H3PO4-mediated Si–N bond cleavage in the Si(NHSiH3)2(OH)-NHSiH3 cluster model of SiN_x in water, explicit solvation by 3 further H2O, 1 mol dm⁻³ etchant, by an associative mechanism by LC-ωPBE-D3(BJ)/SMD//B3LYP-D4 (remark: this method missed its lab check; the change with temperature is unreliable; the vibrations don't confirm a saddle; ωB97M-V's Si-N barriers are far below those from measured etch rates) -> per-bond log10 TST rate (rate in s⁻¹) for 1 M etchant at T = 80 °C 4.8, per-bond log10 TST rate (rate in s⁻¹) for 1 M etchant at T = 160 °C 4.2
non-crystalline In–Ga–Zn oxide with [In]:[Ga]:[Zn] = 2:1:2, O atom (neighbours In at 2.08 Å (which has 5 O), In at 2.09 Å (5 O), In at 2.18 Å (6 O); 2.96 Å from the defect) at an O vacancy (charge +1; the missing O was bonded to 3 In and 1 Ga; nearest metals Ga at 1.8 Å, In at 2.4 Å, In at 2.4 Å, In at 2.5 Å and Ga at 3.6 Å) by r2SCAN (remark: not checked against measurements; a learned potential made the glass; this form is never the stable one in HSE06) -> ¹⁷O isotropic hyperfine coupling constant -41.8 MHz, principal ¹⁷O HFCC (smallest in magnitude) -33.2 MHz, ¹⁷O hyperfine principal value (intermediate in magnitude) -33.7 MHz, ¹⁷O hyperfine coupling A_zz (largest-magnitude principal value) -58.4 MHz
3C-SiC (F-43m), vacancy of C next to a vacancy of Si, 3C polytype, charge +1, spin 3/2, about C3v symmetry, nucleus: Si with 4 C at 1.84 to 1.89 Å, 1.84 Å from the atom with the most spin, mean of 6 alike by r²SCAN on HSE06 geometries (remark: a state with opposed spins is lower; not HSE06's ground state) -> Voronoi spin population of the atom 0.008 electrons
cyclic adsorbate cyclo[CH2CH2CH2CHCHCH] on a Mo(111) slab by rev-vdW-DF2 -> shortest C-Mo distance (adsorbate C, surface Mo) 2.19 Å, shortest H-Mo distance (adsorbate H, surface Mo) 2.10 Å, maximum C–C bond distance in the adsorbate 1.53 Å, intra-adsorbate C–H bond length 1.15 Å
argutite (germanium(IV) oxide), complex formed by a F substitutional on O and a N substitutional on O, charge 0, atom: Ge with 1 N at 1.81 Å, 4 O at 1.82 to 1.92 Å and 1 F at 2.08 Å, 1.8 Å from the defect by PBEsol ΔSCF on r²SCAN geometries (remark: such values missed their lab check) -> E_B(Ge 2p) − E_B(Ge 2p, perfect crystal) -0.16 eV
molybdenum monophosphide (P-6m2), substrate-free layer, 0.8 nm thick, parallel to the (0001) plane, 5 atomic layers, Mo-terminated on both sides, ordered N adlayer of 5.5 atoms/nm² on the top surface by PBEsol + non-self-consistent spin-orbit coupling on rescaled r²SCAN geometries -> N(E_F) per atom of the conductor 0.765 states/(eV atom)
amorphous In-Zn-O with In:Zn = 5:1, In atom (neighbours O at 2.03, 2.09, 2.11, 2.26 and 2.28 Å; nearest metal In at 2.99 Å; 2.39 Å from the defect) at interstitial H (charge +1; as a hydroxyl; nearest metals In at 2.4 Å, Zn at 2.5 Å, In at 2.6 Å, Zn at 2.9 Å and In at 3.2 Å) by r2SCAN (remark: such values missed their lab check, which had only other elements; a learned potential made the glass) -> ¹¹⁵In nuclear quadrupole coupling constant (C_Q) 313 MHz, asymmetry parameter η of the electric field gradient tensor 0.29
zinc-blende InAs (F-43m), C on In's site, charge +1, no free-carrier scattering, 1e20 defects/cm³ by r²SCAN + T-matrix and Boltzmann transport (remark: this method missed its lab check on dopants that give free carriers; the defect's scattering is probably a little low; the host's gap nearly or wholly closes in this functional) -> reduction in lattice thermal conductivity at 300 K 39 %, additional thermal resistivity at 300 K 27 m K/kW
amorphous Al2O3 bearing 7.2 OH groups per square nanometer, surface O atom (bonded to 3 Al; accepting an H bond from O; 2.9 Å below the adsorbate-free surface's top heavy atom) beside intact adsorbed SiF2, at a coverage of 0.90/nm² by HSE06 ΔSCF on r²SCAN+rVV10 geometries (remark: its lab check passed, but had no case like this; one small patch, and a learned potential made the glass; the surface is metastable, as it has a lower form; a bond of the surface opens) -> E_B(O 1s) (adsorbate-free surface E_vac = 0, calibrated to one experimental line) 535.95 eV, ΔBE(O 1s) vs. the substrate peak -0.04 eV
hydrogen interstitial in low-density a-InGaZnO4 with a density of 5.53 g cm⁻³, E_F = E_CBM, μ = ½E(H2) by r2SCAN (remark: a learned potential made the glass; not checked against measurements; some of its traps are shallow in r2SCAN, and may ionise in a larger cell) -> standard deviation of the site-dependent formation energy for the charge state q = -1 0.33 eV
gaseous GeF4(NH2Me) by PBE0-D3(BJ) -> smallest Ge-F interatomic distance, central atom to ligand 1.718 Å, upper end of the range of central Ge to ligand F distances 1.728 Å, distance from the central Ge to the ligand N atom 2.096 Å, partial charge on the central Ge from IAO population analysis 1.92 e, q(Ge) of the central atom from Bader analysis 2.69 e
single N adatom on a MoS2 monolayer by r²SCAN+rVV10 -> shortest adatom–S bond length at the saddle point of the hop with the lowest activation energy 1.72 Å, perpendicular height at the transition state for the most favourable hop, referenced to the clean surface's highest atom 1.15 Å, Bader charge at the transition state of the lowest-barrier hop -0.80 e, abs(μ_spin) on the adatom (Hirshfeld, easiest-hop saddle) 0.24 Bohr magnetons
gas-phase ion-pair formation e⁻ + InMe2(NH2) → InMe(NH2)⁺ + CH3⁻ + e⁻ by r²SCAN-D4//ωB97X-D3(BJ) (remark: not checked against measurements) -> 0 K thermochemical limit for the reaction 8.88 eV
gas-phase dissociative electron attachment e⁻ + Ni(EtCp) → Ni⁻ + EtCp by B2GP-PLYP-D3(BJ)//ωB97X-D3(BJ) (remark: not checked against measurements) -> 0 K thermochemical limit for the reaction 1.78 eV
P21/c monoclinic phase of ZrO2 with Al dopants at 6.25% of cation sites and charge-neutralizing O vacancies at 1.56% of sites, coherent with the (001) plane of the polar phase at -2% biaxial strain, in its own most stable orientation, one SQS supercell (Zr30Al2O63) by r2SCAN (remark: not checked against measurements) -> mean static k value at fixed strain 19.0, zero-frequency out-of-plane permittivity, strain-clamped, with the long axis along the film normal and an in-plane twofold axis 16.4, average ion-clamped dielectric constant ε_∞ 4.76, lowest principal static κ at fixed strain 15.9, ε_2^S (static, ε_1^S ≤ ε_2^S ≤ ε_3^S, principal values) 19.8, largest principal low-frequency dielectric constant, clamped (fixed strain) 21.3
rutile TiO2 codoped with 1 Lu_Ti and 1 F_O per 8 f.u., lowest-energy config. found, stress = 0, s.g. Imm2 by r²SCAN+rVV10 (remark: not checked against measurements) -> effective co-ordination number of titanium 5.6, maximum titanium offset with respect to its site in the ideal structure 0.18 Å, maximum fluorine offset with respect to its site in the ideal structure 0.02 Å, maximum oxygen offset with respect to its site in the ideal structure 0.20 Å